r2SCAN gives Tl$_2$AgGa$_3$Al$_4$S$_{12}$ (space group P2$_1$) (temperature: 150) a LTC in the direction of easiest heat flow at 150 K from the phonon Boltzmann equation at the r2SCAN level of 0.86 W m-1 K-1, an average LTC at 150 K excluding isotope scattering, from r2SCAN Boltzmann transport calculations of 0.61 W m-1 K-1, a Γ$_{4ph}$/Γ$_{total}$ of heat-carrying phonons at 150 K (r2SCAN, BTE) of 10.4 %, a phonon mean free path at 50% cumulative lattice thermal conductivity at 150 K (BTE, r2SCAN) of 4.2 nm, a r2SCAN-BTE κ$_l$ ∥ a at 150 K of 0.48 W m-1 K-1 and a κ$_{ph}$(150 K) parallel to b from the Peierls–Boltzmann equation at the r²SCAN level of 0.86 W m-1 K-1.